DFT results

## adsorbate-free W (110) facet, Si atom (in ClSi; bonded to Cl, and to 4 W of the surface) of reacted Si2Cl6 (split into ClSi (on W), Cl2Si (on W) and 3 × Cl (on W)), coverage 0.88 × 10¹⁴ cm⁻²
r2SCAN ΔSCF on r2SCAN+rVV10 geometries results
remark: not checked against measurements; other products may be lower
Si 2p3/2 core-level shift (CLS) referenced to Si with 3 Cl and one Si as neighbors in the free Si$_{2}$Cl$_{6}$ molecule, with the surface's pre-adsorption work function added: -4.76 eV
initial-state Si 2p3/2 CLS vs Si bonded to 3 Cl and Si in Si$_{2}$Cl$_{6}$(g), with the adsorbate-free surface work function Φ added: -1.74 eV
ΔBE_final-state(Si 2p3/2) relative to Si bonded to 3 Cl and Si in Si$_{2}$Cl$_{6}$(g) after adding Φ of the adsorbate-free surface: -3.02 eV

## niobium nitride (NbN) (space group Fm$\bar{3}$m), under [100] uniaxial tensile stress
r2SCAN results
remark: in r2SCAN the structure is unstable, or nearly so, even before it's strained
[010] lateral strain at a longitudinal tensile strain of 1%: -0.2 %
[010] lateral strain at a longitudinal tensile strain of 2.5%: -0.4 %
[010] lateral strain at a longitudinal tensile strain of 5%: -0.9 %
[010] lateral strain at a longitudinal tensile strain of 7.5%: -1.3 %
[010] lateral strain at a longitudinal tensile strain of 10%: -1.7 %
[010] lateral strain at a longitudinal tensile strain of 12.5%: -2.1 %

## In-Ga-Zn oxide (amorphous, 1:3:6 metal atomic ratio), H atom (neighbours Zn at 1.77 Å (which has 3 O), Zn at 1.84 Å (3 O), Zn at 1.84 Å (3 O); nearest O at 2.92 and 2.97 Å) at an O vacancy holding one H (charge +1; as H on metal; the missing O was bonded to 1 Ga and 3 Zn; nearest metals Zn at 1.7 Å, Zn at 1.9 Å, Zn at 2.2 Å, Ga at 2.9 Å and Zn at 2.9 Å)
LAK on r2SCAN geometries results
remark: such values missed their lab check, which had only other elements; a learned potential made the glass
C_Q(²H): -0.041 MHz
asymmetry η$_{Q}$ of the quadrupole coupling tensor: 0.55

## magnesium aluminate spinel, chromium interstitial
HSE06 results
remark: a lower state may be missing; less sure for a partly filled d or f shell; a charge may not be stable; the carriers may be the host's own; the host's gap may be too narrow; this method missed its lab check
trap level E$_{t}$ − E$_{v}$ (+3/+4): 0.07 eV
trap depth E$_{c}$ − E$_{t}$ (+3/+4): 7.12 eV

## SiF$_{2}$I → SiFI + F (gas phase)
ωB97M-V//ωB97X-D3(BJ) results
remark: not checked against measurements
0 K bond dissociation energy: 4.51 eV

## P21/c HfO$_{2}$ with 18.8% of the cations replaced by Al, charge-balanced by O vacancies at 4.69% site concentration, cell and ions relaxed to zero stress, single Hf$_{26}$Al$_{6}$O$_{61}$ SQS cell
HSE06 results
remark: not checked against measurements
min(a$_{pc}$, b$_{pc}$, c$_{pc}$): 5.081 angstrom
intermediate edge length of the pseudocubic cell: 5.089 angstrom
max(a$_{pc}$, b$_{pc}$, c$_{pc}$): 5.269 angstrom

## 2-atom Ti cluster on the bare, p(2×2)-reconstructed Si(100) surface with buckled dimers, putative global minimum, unreacted with the surface
HSE06+D3(BJ)//r2SCAN+rVV10 results
remark: the same calculation in r2SCAN+rVV10 missed its lab check; may include a change of the surface itself; an atom lies within the surface; rests on an intact structure that is metastable against reacting with the surface; the program warned about an electronic state; the flat form isn't level
energy released per atom when isolated adatoms aggregate into the cluster (positive if exothermic): -0.12 eV
E$_{detach}$ (one atom to an isolated adatom): -0.24 eV
cohesive energy per atom of the adsorbed cluster, including its bonding to the surface, vs. free atoms (positive = bound): 4.41 eV

## H$_{2}$_ads on iridium (211)
rev-vdW-DF2 results
remark: this method missed its lab check; some starts fell apart, so it may be short-lived
adsorption energy, with more negative values meaning stronger binding: -0.06 eV